Calculated properties

| Compound | Space group | Case | Theory | Remark | Result |
|---|---|---|---|---|---|
| rocksalt HfC | #225 | substitutional lithium impurity at the hafnium site (Li(Hf)), site fraction 1/16 | DFT (LDA) | - | average DOS within approximately ±0.4 eV of the Fermi level 0.257 states/eV per atom |
| Cs2OsO2F4 | #139 | substitutional nitrogen impurity at the oxygen site (N(O)), site fraction 1/8 | DFT-r2SCAN | - | substitution energy E_sub 3.87 eV |
| La7BiSb2N2 | #139 | substitutional fluorine impurity at the nitrogen site (F(N)), F doping level: 10% | DFT-HSE06 | - | average DOS within approximately ±0.4 eV of the Fermi level 0.629 states/eV per atom |
| SrTl | #221 | (110)-oriented surface, film 11.4 angstroms in thickness | DFT-HSE06 | - | average DOS within approximately ±0.2 eV of the Fermi level 0.563 states/eV per atom |
| Mg4Pt2GaGe | P-6m2 | - | SevenNet-0 (machine-learned potential) | - | elastic modulus C44 25.54 GPa; ν_VRH 0.372; longitudinal sound velocity vl (polycrystalline) 4.178 km s⁻¹; shear sound speed (polycrystalline) 1.888 km s⁻¹; Debye temperature derived from elastic moduli 241.6 K |
| Ga2AlAs3 | #146 | neutral arsenic vacancy (V(As)) (site 3 of 4), 48-atom supercell | OFR2 | doubtful | theoretical widest DOS gap near the Fermi level EF 0.884 eV |
| Ga6N2As3Sb | Pmm2 | - | AM05 | - | V/N 19.4 Å³ per atom |
| Co2PdCuO | #123 | - | PBEsol+SOC | - | magnetic moment 0.56 μB per atom |
| C15 TiCo2 | #227 | - | DFT-HSE06 | - | average DOS within approximately ±0.4 eV of the Fermi level 0.894 states/eV per atom |
| Hf3VSe6Te2 | #6 | - | rVV10 | - | magnetic moment 0.11 μB per atom |
| Rh2CuAl8 | #12 | (010)-oriented surface, film 20.4 angstroms in thickness | DFT-HSE06 | - | theoretical VBM–CBM gap 0.00 eV |
| TiSiNbGe3 | #5 | (100)-oriented surface, film 6.4 angstroms in thickness | DFT-PBEsol | - | average DOS within approximately ±0.2 eV of the Fermi level 0.556 states/eV per atom |